Computed values

Within PBEsol (partly with r2SCAN force constants) + T-matrix and Boltzmann transport, an interstitial Mn atom (Mn_i) in 4H-silicon carbide (4H polytype, charge +1, no free-carrier scattering, 1e20 defects/cm³, averaged over directions) (remark: the same calculation in r2SCAN missed its lab check on dopants that give free carriers; the defect's scattering is probably a little low) is found to have a LTC at 300 K with the defect modelled as massless and altering only the interatomic force constants of 317 W/m-K.